First-principles data

formula	symmetry	case	method	remark	result
MoSiC2	P-4m2, tetragonal	-	LAK	doubtful: it includes the strain energy of another functional's geometry	formation energy 0.4 eV per atom
Ta3SbO10	Pmm2, orthorhombic	-	DFT (PBE)	-	calculated smallest direct gap 1.982 eV
MgZr3	Pm-3m	-	CHGNet 0.3.0 (machine-learned potential)	-	volume 23 Å³ per atom
H2TeO4 (metatelluric acid)	P2_12_12_1, orthorhombic	lattice parameters set to H2SeO4 values	r2SCAN+rVV10	-	hole mass (harmonic mean over directions) 6.003 m_e
Sn2CGe	P3m1, trigonal	-	DFT (PBEsol)	-	elastic constant C44 33.19 GPa
SnTaTe4	-	2D form, in-plane εxx = εyy = +3%	RPBE+SOC	-	work function 4.9 eV
Al3B4N7	Cm, monoclinic	under 2 GPa pressure	rVV10	-	volume 11 Å³ per atom
zinc-blende boron antimonide	-	-	DFT (PBE)	without LO-TO splitting	highest zone-center phonon 586 cm⁻¹
Al2FeLa3O9	Cmmm, orthorhombic	biaxially strained by +1.5% in the (001) plane	DFT (LDA)	-	calculated band gap 0.0 eV
TiTaW	Imma	-	EAM (force field)	-	shear modulus (Hill average) 73.28 GPa; Young's modulus (Hill average) 194.2 GPa
ZrGe3O8	P2/c, monoclinic	P2/c-type order, 50% pairs of dissimilar atoms	rigid-ion Morse (force field)	-	energy relative to the C222 order 19.89 meV/atom
Al2LuLaO6	P-3m1, trigonal	-	MACE-MPA-0 (machine-learned potential)	-	volume 12 Å³ per atom
Ti2CoCu	P4/mmm	+1% biaxial strain in the (100) plane	DFT (PBE)	-	volume 14 Å³ per atom
VTaSi4	P2, monoclinic	-	DFT (PBEsol)	-	density of states within about 0.4 eV of the Fermi level 0.376 states/eV per atom
Si2GeO6	C2, monoclinic	-	HSE06@PBE	-	calculated band gap 6.5 eV
PdCo2Fe	P4mm, tetragonal	-	DFT (PBE)	-	formation energy 0.0 eV per atom
WSeTe	-	2D form, in-plane εxx = εyy = +2%	CHGNet 0.3.0 (machine-learned potential)	-	energy relative to the unstrained cell 7.702 meV/atom; mean in-plane stress, positive in tension 1.705 N/m
Ni3PdGe4	Pm, monoclinic	biaxially strained by -1.6% in the (010) plane	optB86b-vdW	-	density of states within about 0.2 eV of the Fermi level 0.286 states/eV per atom
ordered MoSe0.5S1.5	P3m1, trigonal	biaxially strained by +1.6% in the (0001) plane	GLLB-SC	-	hole mass (harmonic mean over directions) 0.824 m_e
WMgZn2O6	I4/m, tetragonal	-	DFT (PBE)	-	calculated smallest direct gap 1.652 eV
ordered WS1.25Te0.75	P3m1, trigonal	+2% [1-100] uniaxial strain	SevenNet-0+D3(BJ) (machine-learned potential)	-	volume 20 Å³ per atom
ordered Al0.5Ga1.5O3	Cm, monoclinic	biaxially strained by +2% in the (010) plane	DFT (PBE)	-	electron effective mass 0.26 electron masses
Al2NiCr3C	Fd-3m, cubic	-	DFT (PBE)	-	formation energy -0.2 eV per atom
BN (boron nitride)	Fmm2, orthorhombic	biaxially strained by +1.5% in the (010) plane	GFN1-xTB (tight binding)	-	energy relative to the unstrained cell 13.37 meV/atom; mean in-plane stress, positive in tension 14.87 GPa